compound; symmetry; system; functional; result
tetragonal ordered Mg₀.₅Cd₀.₅Se; P-4m2; As(Se), sublattice concentration 1/16; DD-RSH-CAM; "theoretical electronic gap between occupied and empty levels 1.469 eV; total spin moment ms of the cell 1 μ_B; largest single-site spin moment (m_max) 0.306 μ_B"
triclinic Mo₄SSe₅Te₂; P1; neutral V(Se) (site 3 of 5), periodic cell with 24 atoms; r²SCAN+rVV10; theoretical electronic gap between occupied and empty levels 0.082 eV
tetragonal germanium disulfide; P4₂/nmc; Ta(Ge), sublattice concentration 1/8; mBJ; theoretical electronic gap between occupied and empty levels 0.000 eV
tetragonal RaCdSbF; P4/nmm; Sn(Sb), sublattice concentration 1/8; rMS-RPBEl; theoretical electronic gap between occupied and empty levels 0.000 eV
monoclinic Cd₇S₂Se₃Te₂; Cm; I(Te) (site 1 of 2), sublattice concentration 1/6; BLYP; theoretical electronic gap between occupied and empty levels 0.000 eV
orthorhombic ScCuHfS₄; Imma; P(S) (next to 1 Cu, 1 Hf and 2 Sc), sublattice concentration 1/16; r²SCAN; theoretical electronic gap between occupied and empty levels 0.000 eV
In7NP6; Cm; -; SG4; theoretical electronic gap between occupied and empty levels 0.000 eV
orthorhombic CaGe₂O₅; -; As(O) (site 1 of 4), sublattice concentration 1/20; r²SCAN0; "theoretical electronic gap between occupied and empty levels 2.066 eV; total spin moment ms of the cell 1 μ_B; largest single-site spin moment (m_max) 0.430 μ_B"
In3GaP3Sb; Amm2; neutral P-on-Ga antisite, 32-atom cell; HSE06; theoretical electronic gap between occupied and empty levels 0.000 eV
rhombohedral InGa₃PSb₃; R3m; Ge(Ga), sublattice concentration 1/12; HSE06; theoretical electronic gap between occupied and empty levels 0.000 eV
rhombohedral In₃Ga₂As₂Sb₃; R3m; Te(As) (next to 4 In), sublattice concentration 1/8; mBEEF; theoretical electronic gap between occupied and empty levels 0.000 eV
trigonal WMoS₂Te₂; P-3m1; -; rev-vdW-DF2; theoretical electronic gap between occupied and empty levels 0.000 eV
tetragonal Ba₃Tm₂O₅Cl₂; I4/mmm; -; HISS; "theoretical electronic gap between occupied and empty levels 5.721 eV; largest single-site spin moment (m_max) 1.958 μ_B"
hexagonal NaBC; P6₃/mmc; Si(B), sublattice concentration 1/18; r²SCAN; theoretical electronic gap between occupied and empty levels 0.000 eV
PdPt3S4; P42/m; neutral S vacancy, 32-atom cell; N12; theoretical electronic gap between occupied and empty levels 0.119 eV
monoclinic Cu₂CdGeS₃Te; Cm; -; LDA; theoretical electronic gap between occupied and empty levels 0.090 eV